Calculated properties

Calculations on CaMgMnO4F (C2/c) with r²SCAN+U yield a V_zz(F) of -3.54 ×10²¹ V/m² and a η of the EFG at F of 0.61.